First-principles data

Task: estimate the a calculation of Eu²⁺'s light (r2SCAN+U ΔSCF and a learned potential's force constants) result for CaLu₂HfO₆ [Pc].
Answer: Eu²⁺ emission bandwidth at 300 K 573 meV